We ran CCSD(T)//ωB97X-D3(BJ) on gaseous RhCl(OH) (name: chloro(hydroxo)rhodium) (remark: not checked against measurements) and found that its vertical ionization energy is 9.88 eV, its adiabatic ionization energy (AIE) is 9.66 eV, its electron affinity (vertical) is 2.60 eV, its adiabatic electron affinity is 2.71 eV and its vertical detachment energy (VDE) of the anion is 2.91 eV.